Calculations on the loss of one N atom from adsorbed CH<sub>3</sub>N to the Al/Sc-terminated Al<sub>3</sub>Sc(111) surface, leaving CH<sub>3</sub>* and N* with harmonic transition-state theory on r2SCAN+rVV10//rev-vdW-DF2 (remark: the same calculation in rev-vdW-DF2 missed its lab check on barriers) yield a decadic logarithm of the forward rate coefficient in s⁻¹ at 200 °C of -7.2, a decadic logarithm of the forward rate coefficient in s⁻¹ at 300 °C of -3.4, a decadic logarithm of the forward rate coefficient in s⁻¹ at 400 °C of -0.7 and a log10 of the reverse rate constant in s⁻¹ at 300 °C, per site at unit coverages of -2.1.
With harmonic transition-state theory on rev-vdW-DF2, we obtain for the surface step RuO<sub>3</sub>(OH)* + H* → RuO<sub>3</sub>* + H<sub>2</sub>O* on the (10-11) face of ruthenium (remark: this method missed its lab check on barriers; a bond is so stretched that an adsorbate may be little more than its pieces; the saddle is only one stage's, and another may be higher; the barrier may be far too high, as the path may not begin at the reactant's lowest pose; the path may not begin at the reactant's pose; DFT didn't follow the whole path) a log10(k<sub>f</sub>/s⁻¹) at 200 °C, per site at unit coverages of 1.3, a log10(k<sub>f</sub>/s⁻¹) at 300 °C, per site at unit coverages of 3.4 and a log10(k<sub>f</sub>/s⁻¹) at 400 °C, per site at unit coverages of 4.9.